1. Sn3AuSr [I4mm, No. 107]: rSCAN density of states N(E) averaged over approximately EF ± 0.2 eV 0.265 states/eV per atom
2. Heusler AlNi2Ta: hybrid DFT (HSE06) density of states N(E) averaged over approximately EF ± 0.2 eV 0.363 states/eV per atom, avg. Fermi velocity vF 5.317 10⁵ m/s